DFT results

compound, symmetry, theory, result
Tl2Mn3S6, C2/m, DFT-r2SCAN, average net Bader charge per Tl atom 0.61 e; average net Bader charge per Mn atom 1.35 e; average net Bader charge per S atom -0.88 e
Ag1 Cl6 K1 Pu1, P-31c, r2SCAN+U, electric field gradient V_zz at Cl -5.41 ×10²¹ V/m²; chlorine electric field gradient (EFG) asymmetry parameter 0.74; absolute value of the nuclear quadrupole coupling constant of chlorine 10.7 MHz; highest-frequency Cl NQR line 5.82 MHz
C3 Hf2 Mo2, C2/m, DFT-r2SCAN, elastic constant C46 -14.0 GPa
Pd9ZnAl2, P4/mmm, DFT-r2SCAN, mean atomic volume 14.5 Å^3/atom
Al3 Ge2 La3 Pt1, P-62m, DFT-r2SCAN, average interband dielectric loss factor ε″ over the 800–2500 nm band 19
Mn1 Ru2 V1, Fm-3m, r2SCAN+SOC, net spin magnetization 0.89 T
Cu1 Ir3 Si4 Y2, P-4m2, DFT-r2SCAN, heat of formation -0.97 eV per atom
Zr3NbIn2, Cmmm, DFT-r2SCAN, Zr 4d partial density of states at the Fermi level per eV per Zr atom 0.65; Nb 4d partial density of states at the Fermi level per eV per Nb atom 1.09; In 5s partial density of states at the Fermi level per eV per In atom 0.014; In 5p partial density of states at the Fermi level per eV per In atom 0.19
Cd1 O4 Rb2 Sn1, I-4, DFT-r2SCAN, computed bandgap 2.23 eV
Er2 Mo3 Si4, P2_1/c, DFT-r2SCAN, "abs. cross section per particle volume (small sphere in water, 400–700 nm) 12 μm²/μm³; abs. cross section per particle volume (small sphere in water, 700–1350 nm) 4.9 μm²/μm³"
Rb2Fe4O7, P-31m, r2SCAN+U shifted to the HSE06 gap, photon energy at which the direct absorption coefficient reaches 1 μm⁻¹ 3.79 eV; computed onset energy in excess of the band gap E_g 0.50 eV; photon energy at which the direct absorption coefficient reaches 10 μm⁻¹ 3.88 eV; α at 589 nm (direct transitions only) 0.00 per μm; ideal solar cell efficiency for a 0.5 μm thick absorber with direct absorption only 0.3 %
KGdZnSe3, Cmcm, r2SCAN+rVV10, mean atomic volume 27.1 Å^3/atom
Au1 Ga3 Hf2, Cm, DFT-r2SCAN, hafnium 5d occupation number per atom 3.1; E_F-referenced center of mass of the occupied Hf 5d partial DOS -2.31 eV; gold 5d occupation number per atom 9.4; E_F-referenced center of mass of the occupied Au 5d partial DOS -5.78 eV; gallium 4s occupation number per atom 1.0; E_F-referenced center of mass of the occupied Ga 4s partial DOS -7.50 eV
Al4 S7 Sr1, Pmn2_1, DFT-r2SCAN, modulus of elasticity in shear 13.5 GPa; elastic modulus (E) 33.2 GPa; Poisson's ratio 0.23; density ρ 2.51 g/cm3; bulk modulus of elasticity 20.1 GPa; universal anisotropy index A^U 1.1
C23H12OS2, C2, DFT-r2SCAN, non-SOC r2SCAN band gap 0.77 eV
Al6 Au3 Y2, P-62m, DFT-r2SCAN, distance between the nearest gold and aluminum atoms 2.51 Å; distance between the nearest yttrium and gold atoms 3.21 Å